1. Hf$_2$IBr$_6$ [P$\bar{1}$]: hybrid DFT (HSE06) calculated minimum vertical gap between the valence and conduction bands 1.20 eV
2. U$_2$Mo$_3$Ge$_4$ [P2$_1$/c]: DFT (r2SCAN) maximum local moment m$_{max}$ 2.15 μ_B, magnetization 0.32 T, absolute DOS spin polarization at E$_F$ 20 %, lowest energy among non-FM spin configurations, referenced to FM 7 meV per magnetic atom
3. PrNi$_2$Si$_2$ [I4/mmm]: DFT (r2SCAN) E$_{form}$ -0.8 eV per atom
4. NbMo$_2$Re (112) surface [Immm]: r²SCAN+rVV10 specific surface energy 3.3 J m⁻²
5. DyLuS3 [Pnma]: hybrid DFT (HSE06) (remark: 4f levels left out) calculated band-gap energy 1.4 eV
6. Cu$_2$ZnHfTe$_4$ [P$\bar{4}$2m]: r²SCAN+rVV10 average volume per atom 27 Å³/atom
7. Si: the Si(001) surface with 1 F, 1 Si and 1 H added, structure 4282c6: PBEsol energy relative to the initial configuration -1.57 eV
8. Na$_3$Al$_2$(PO$_4$)$_3$ [C2/c], gap: G0W0, wavelength: 193, thickness: 500: r²SCAN with independent particles and G0W0's gap, where absorption reaches 1 per μm (remark: 1.38 eV above the gap) threshold energy hν for an absorption coefficient of 1 per micron 10.33 eV
9. LaRhGe [P4/nmm]: r²SCAN+rVV10 ρ$_{calc}$ 8.05 g/cc, decomposition energy (negative if stable) 54 meV atom⁻¹, cohesive energy E$_c$ 5.64 eV per atom, Fermi-level density of states 0.55 per eV per atom
10. Sr2OsIr3 [R-3m]: DFT (r2SCAN) E$_{form}$ -0.2 eV per atom
11. CoRhO$_2$(OH)$_2$ (100) surface [Cm], non-spin-polarized: r²SCAN+rVV10 specific surface energy 0.5 J m⁻²
12. ThCu$_2$Si$_2$ [I4/mmm]: r²SCAN+rVV10 net spin moment 0.0 μ_B/atom